- KGeAs (P63mc): HSE06 theoretical bandgap energy 0.9 eV
- stannite Cu2ZnSiTe4 (#121): LDA cell volume per atom 25 Å3/atom